Simulation summary

* ZnS(110) with a TiIr3 overlayer: r²SCAN with HSE06 band edges (remark: this method failed its lab check) barrier height ΦBn 1.45 eV, barrier height ΦBp 1.91 eV